DFT results

compound & space group & functional & computed bandgap energy [eV] \\
\hline
Na$_4$TiSiF$_{12}$ & R-3m & LDA & 4.9 \\